First-principles data

We ran the study of a defect (r2SCAN, against HSE06's band edges) on a Na-for-Cd substitution in Cd₄O₅Zn (space group R3m) and found that its defect formation energy for a midgap Fermi level, minimized over the allowed atomic chemical potentials is 1.20 eV.
We ran the study of a defect (r2SCAN, against HSE06's band edges) on a Ni-for-Cu substitution in Cu₂Se₄SiZn (space group Pmn2₁) and found that its defect formation energy for a midgap Fermi level, minimized over the allowed atomic chemical potentials is 1.11 eV.
We ran the study of a defect (r2SCAN+rVV10, against HSE06's band edges) on a Li-for-Be substitution in Be₁₂C₅MgN₂ (space group R3̄m) and found that its defect formation energy for a midgap Fermi level, minimized over the allowed atomic chemical potentials is -0.10 eV.
When a Ca-for-La substitution in La₂O₂Te (space group I4/mmm) is calculated with the study of a defect (r2SCAN, against HSE06's band edges), the defect formation energy for a midgap Fermi level, minimized over the allowed atomic chemical potentials is -0.53 eV.
When an interstitial H atom in GaTe (space group R3m) is calculated with the study of a defect (r2SCAN+rVV10, against HSE06's band edges), the defect formation energy for a midgap Fermi level, minimized over the allowed atomic chemical potentials is 1.43 eV.
We ran the study of a defect (r2SCAN, against HSE06's band edges) on an interstitial Au atom in Al₃GaO₆ (space group Pc) and found that its defect formation energy for a midgap Fermi level, minimized over the allowed atomic chemical potentials is 10.15 eV and its Au_i formation energy (E_F at midgap, elemental Au reference) is 10.15 eV.
We ran the study of a defect (r2SCAN+rVV10, against HSE06's band edges) on a C-for-N substitution in Ga₂MgN₄Si (space group Pmn2₁) and found that its defect formation energy for a midgap Fermi level, minimized over the allowed atomic chemical potentials is 2.17 eV.
When Cu vacancy in Ba3Sr6Mg6Cu6As4P8 (space group C2/m) is calculated with the study of a defect (r2SCAN, against HSE06's band edges), the defect formation energy for a midgap Fermi level, minimized over the allowed atomic chemical potentials is -0.17 eV.
When an interstitial Na atom in HfO₄Si (space group Cmcm) is calculated with the study of a defect (r2SCAN, against HSE06's band edges, with one trapped carrier's self-interaction removed), the defect formation energy for a midgap Fermi level, minimized over the allowed atomic chemical potentials is -1.02 eV and the Na_i formation energy (E_F at midgap, elemental Na reference) is -2.19 eV.
We ran the study of a defect (r2SCAN+rVV10, against HSE06's band edges) on an interstitial H atom in BeTe₄Zn₃ (space group R3m) and found that its defect formation energy for a midgap Fermi level, minimized over the allowed atomic chemical potentials is 1.08 eV.
We ran the study of a defect (r2SCAN+rVV10, against HSE06's band edges, with one trapped carrier's self-interaction removed) on a N-for-Se substitution in Al₂AsBeInSe₄ (space group P1) and found that its defect formation energy for a midgap Fermi level, minimized over the allowed atomic chemical potentials is 1.80 eV.
We ran the study of a defect (r2SCAN, against HSE06's band edges) on an interstitial H atom in GeMg₃₁O₄₀Zn₈ (space group P4/m) and found that its defect formation energy for a midgap Fermi level, minimized over the allowed atomic chemical potentials is 2.68 eV.
When interstitial H in Ba3Sr9Bi4Br12 (space group Pmmm) is calculated with the study of a defect (r2SCAN, against HSE06's band edges, with one trapped carrier's self-interaction removed), the defect formation energy for a midgap Fermi level, minimized over the allowed atomic chemical potentials is 1.05 eV.
We ran the study of a defect (r2SCAN+rVV10, against HSE06's band edges) on interstitial H in Zr2O2SeS (space group P4mm) and found that its defect formation energy for a midgap Fermi level, minimized over the allowed atomic chemical potentials is 2.01 eV.
We ran the study of a defect (r2SCAN+rVV10, against HSE06's band edges) on an interstitial H atom in AlAs₄SiTe₃ (space group P3̄) and found that its defect formation energy for a midgap Fermi level, minimized over the allowed atomic chemical potentials is 1.24 eV.
When a Li-for-Be substitution in Be₂CdSe₃ (space group Cmc2₁) is calculated with the study of a defect (r2SCAN, against HSE06's band edges, with one trapped carrier's self-interaction removed), the defect formation energy for a midgap Fermi level, minimized over the allowed atomic chemical potentials is -0.19 eV.
When an interstitial H atom in AlCu₂LiMgTe₄ (space group Pnma) is calculated with the study of a defect (r2SCAN, against HSE06's band edges), the defect formation energy for a midgap Fermi level, minimized over the allowed atomic chemical potentials is 1.26 eV.
We ran the study of a defect (r2SCAN, against HSE06's band edges, with one trapped carrier's self-interaction removed) on a N-for-O substitution in Mg₄O₅Zn (space group I4/m) and found that its defect formation energy for a midgap Fermi level, minimized over the allowed atomic chemical potentials is 2.56 eV.
We ran the study of a defect (r2SCAN, against HSE06's band edges) on an interstitial H atom in Cu₃LaSe₃ (space group Pnma) and found that its defect formation energy for a midgap Fermi level, minimized over the allowed atomic chemical potentials is 1.56 eV.
When an interstitial Ar atom in β-B₂HfO₅ is calculated with the study of a defect (r2SCAN, against HSE06's band edges), the defect formation energy for a midgap Fermi level, minimized over the allowed atomic chemical potentials is 6.77 eV and the formation energy of the interstitial with the Fermi level at midgap, referenced to the pure element is 6.77 eV.
We ran the study of a defect (r2SCAN+rVV10, against HSE06's band edges, with one trapped carrier's self-interaction removed) on a N-for-S substitution in GeS₂ (space group P4₂/nmc) and found that its defect formation energy for a midgap Fermi level, minimized over the allowed atomic chemical potentials is 2.63 eV.
We ran the study of a defect (r2SCAN, against HSE06's band edges, with one trapped carrier's self-interaction removed) on a Li-for-Mg substitution in LaMgOP (space group P4/nmm) and found that its defect formation energy for a midgap Fermi level, minimized over the allowed atomic chemical potentials is -0.43 eV.
We ran the study of a defect (r2SCAN+rVV10, against HSE06's band edges) on interstitial H in CuBe4BTe6 (space group C222) and found that its defect formation energy for a midgap Fermi level, minimized over the allowed atomic chemical potentials is 1.02 eV.
When a N-for-O substitution in Ba₇IKO₁₆TeV₄ (space group P1) is calculated with the study of a defect (r2SCAN, against HSE06's band edges, with one trapped carrier's self-interaction removed), the defect formation energy for a midgap Fermi level, minimized over the allowed atomic chemical potentials is 0.80 eV.
We ran the study of a defect (r2SCAN+rVV10, against HSE06's band edges) on interstitial H in CuHgZnAlTe4 (space group I-4) and found that its defect formation energy for a midgap Fermi level, minimized over the allowed atomic chemical potentials is 1.80 eV.
We ran the study of a defect (r2SCAN, against HSE06's band edges) on interstitial H in Cu2GaAlTe4 (space group I-4) and found that its defect formation energy for a midgap Fermi level, minimized over the allowed atomic chemical potentials is 1.83 eV.
When a P-for-S substitution in CsS₂ScSeZn (space group Cmc2₁) is calculated with the study of a defect (r2SCAN, against HSE06's band edges, with one trapped carrier's self-interaction removed), the defect formation energy for a midgap Fermi level, minimized over the allowed atomic chemical potentials is 0.59 eV.
We ran the study of a defect (r2SCAN, against HSE06's band edges) on an interstitial Cu atom in Ba₂GaO₆Ta (space group Fm3̄m) and found that its defect formation energy for a midgap Fermi level, minimized over the allowed atomic chemical potentials is 4.68 eV and its Cu_i formation energy (E_F at midgap, elemental Cu reference) is 4.68 eV.
When a Ga-for-Ge substitution in Ge₂O₃ (space group R3̄) is calculated with the study of a defect (r2SCAN+rVV10, against HSE06's band edges, with one trapped carrier's self-interaction removed), the defect formation energy for a midgap Fermi level, minimized over the allowed atomic chemical potentials is -0.23 eV.
When an Al-for-Si substitution in Be₂Br₄S₂Si (space group Ibam) is calculated with the study of a defect (r2SCAN+rVV10, against HSE06's band edges, with one trapped carrier's self-interaction removed), the defect formation energy for a midgap Fermi level, minimized over the allowed atomic chemical potentials is 0.79 eV.
We ran the study of a defect (r2SCAN, against HSE06's band edges) on In on Cd's site in CuCd2GaS4 (space group P2) and found that its defect formation energy for a midgap Fermi level, minimized over the allowed atomic chemical potentials is -0.36 eV.
When an Al-for-Ti substitution in CsO₅Ti₂Tl (space group P2₁/c) is calculated with the study of a defect (r2SCAN, against HSE06's band edges), the defect formation energy for a midgap Fermi level, minimized over the allowed atomic chemical potentials is 0.83 eV.